{"compound": "organosilica glass (SiCOH) with Si:CH3 = 3:1 (model composition Si30C10O55H30)", "system": "reaction Si-CH3 + CH3OH → Si-OCH3 + CH4 of one molecule with one Si-CH3 bond, pre-reaction complex at one 1.84 Å Si–C bond chosen for a low-energy transition state, attacked Si bonded to 3 O and 1 C, leaving C bonded to 3 H and 1 Si at 110°, 111° and 112° to that bond", "method": "r²SCAN+rVV10", "remark": "the glass is a bond-switching model", "distance from the attacked Si to the leaving C [Å]": 1.83, "distance from the attacked Si to the molecule's O [Å]": 3.76, "distance from the molecule's O to the transferred H [Å]": 0.97, "distance from the leaving C to the transferred H [Å]": 2.95}
{"compound": "a-SiOCN (11 at.% H, Si40O40N18C10H14 supercell)", "system": "reaction Si-C + HBr → Si-Br + H-C of one molecule with one Si-C bond, product state for one representative 1.84 Å Si–C bond, attacked Si initially coordinated by 1 O and 3 C, leaving C by 2 H and 2 Si at 105°, 109° and 114° to that bond", "method": "r²SCAN+rVV10", "remark": "the glass is a bond-switching model", "distance from the attacked Si to the leaving C [Å]": 3.35, "distance from the attacked Si to the molecule's Br [Å]": 2.23, "distance from the molecule's Br to the transferred H [Å]": 4.01, "distance from the leaving C to the transferred H [Å]": 1.09}